1. trigonal KSrBiCl6 (space group P-31c): r2SCAN+rVV10 quadrupole coupling size (Sr) 18.0 MHz, highest NQR line (Sr) 3.00 MHz, field gradient Vzz (Bi) 2.50 ×10²¹ V/m², field gradient's asymmetry (Bi) 0.00, quadrupole coupling size (Bi) 25.6 MHz, highest NQR line (Bi) 4.26 MHz
2. trigonal NaLiPaI6 (space group P-31c): r2SCAN+rVV10 quadrupole coupling size (Li) 0.0050 MHz, highest NQR line (Li) 0.0025 MHz, field gradient Vzz (I) -12.4 ×10²¹ V/m², field gradient's asymmetry (I) 0.94, quadrupole coupling size (I) 207 MHz, highest NQR line (I) 55.2 MHz
3. tetragonal BaCu2Ga2 (space group I4/mmm): r²SCAN quadrupole coupling size (Cu) 11.1 MHz, highest NQR line (Cu) 5.53 MHz, field gradient Vzz (Ga) 6.02 ×10²¹ V/m², field gradient's asymmetry (Ga) 0.00, quadrupole coupling size (Ga) 24.9 MHz, highest NQR line (Ga) 12.4 MHz
4. tetragonal Ca2Cu4InSn3 (space group P-4m2): r²SCAN quadrupole coupling size (In) 137 MHz, highest NQR line (In) 22.9 MHz
5. tetragonal Nb5MoSb2 (space group P-4m2): r²SCAN quadrupole coupling size (Sb) 31.8 MHz, highest NQR line (Sb) 9.01 MHz
6. tetragonal La2Pd3Zn4Al (space group P-4m2): r²SCAN quadrupole coupling size (Al) 5.34 MHz, highest NQR line (Al) 1.60 MHz
7. tetragonal Na2GaBS4 (space group I-4): r²SCAN quadrupole coupling size (B) 0.207 MHz, highest NQR line (B) 0.104 MHz, field gradient Vzz (S) 12.0 ×10²¹ V/m², field gradient's asymmetry (S) 0.76, quadrupole coupling size (S) 20.1 MHz, highest NQR line (S) 11.0 MHz
8. tetragonal Mg2NF (space group I41/amd): r²SCAN quadrupole coupling size (N) 0.011 MHz, highest NQR line (N) 0.009 MHz, field gradient Vzz (F) -1.52 ×10²¹ V/m², field gradient's asymmetry (F) 0.00
9. hexagonal Hf2MnGa3 (space group P63/mmc): r²SCAN quadrupole coupling size (Mn) 7.14 MHz, highest NQR line (Mn) 1.97 MHz, field gradient Vzz (Ga) -6.61 ×10²¹ V/m², field gradient's asymmetry (Ga) 0.38, quadrupole coupling size (Ga) 27.3 MHz, highest NQR line (Ga) 14.0 MHz
10. monoclinic MgNiIr2 (space group Cm): r²SCAN quadrupole coupling size (Ni) 6.74 MHz, highest NQR line (Ni) 3.44 MHz
11. tetragonal Pt9GaAl2 (space group P4/mmm): r²SCAN quadrupole coupling size (Al) 0.342 MHz, highest NQR line (Al) 0.102 MHz
12. monoclinic nickel(II) molybdate (NiMoO4) (space group P21/c): r2SCAN+U quadrupole coupling size (Mo) 3.41 MHz, highest NQR line (Mo) 0.987 MHz
13. orthorhombic CaV2O4 (space group Fddd): r2SCAN+U quadrupole coupling size (V) 9.14 MHz, highest NQR line (V) 1.93 MHz, field gradient Vzz (O) -3.47 ×10²¹ V/m², field gradient's asymmetry (O) 0.14, quadrupole coupling size (O) 2.15 MHz, highest NQR line (O) 0.642 MHz
14. V4SnC2S (space group P-6m2): r²SCAN quadrupole coupling size (S) 3.00 MHz, highest NQR line (S) 1.50 MHz
15. orthorhombic MgZnV4O10 (space group Amm2): r2SCAN+U quadrupole coupling size (Zn) 5.61 MHz, highest NQR line (Zn) 1.53 MHz
16. tetragonal ZnRuSbO6 (space group P42nm): r²SCAN quadrupole coupling size (Ru) 26.7 MHz, highest NQR line (Ru) 7.84 MHz, field gradient Vzz (Sb) -3.46 ×10²¹ V/m², field gradient's asymmetry (Sb) 0.08, quadrupole coupling size (Sb) 45.5 MHz, highest NQR line (Sb) 13.6 MHz